Simulation summary

r2SCAN+rVV10 run on IrCo (P-6m2) finished: magnetic moment per atom = 1.27 μ_B/atom
HSE12 run on Fe4Pd5 (I4/mmm) finished: magnetic moment per atom = 1.71 μ_B/atom
r2SCAN meta-GGA run on TaFe4Al3 (P4/mmm), (110) surface, 10.3 Å film (remark: doubtful) finished: magnetic moment per atom = 0.69 μ_B/atom
HISS run on Co3PdNi6(010) surface (P21/m), film 7.0 angstroms in thickness finished: magnetic moment per atom = 1.15 μ_B/atom
r2SCAN meta-GGA run on CoCu2(11-20) surface (P-6m2), film 7.4 angstroms in thickness finished: magnetic moment per atom = 0.61 μ_B/atom
SOGGA11 run on Mn2PtCu (F222) (remark: not the ground state) finished: magnetic moment per atom = 1.97 μ_B/atom
r2SCAN meta-GGA run on scheelite-type praseodymium arsenate(001) surface, film 5.7 angstroms in thickness (remark: doubtful: the cell isn't fully relaxed) finished: magnetic moment per atom = 0.33 μ_B/atom
PBEsol+U run on MgEr2(001) surface (I4/mmm), film 6.6 angstroms in thickness finished: magnetic moment per atom = 2.07 μ_B/atom
r2SCAN meta-GGA run on Zr4Sn4Fe2CoNi (P4) finished: magnetic moment per atom = 0.31 μ_B/atom
DFT (PBEsol) run on InMnI3 (C2/m) (remark: not the ground state) finished: magnetic moment per atom = 1.00 μ_B/atom
DFT (PBEsol) run on FePtTe4 (P2/m) finished: magnetic moment per atom = 0.13 μ_B/atom
DFT (PBEsol) run on FeIr2Rh, (100) film, about 8 Å thick ({110} on the underlying tetragonal axes), with Co for the outermost Fe finished: magnetic moment per atom = 0.66 μ_B/atom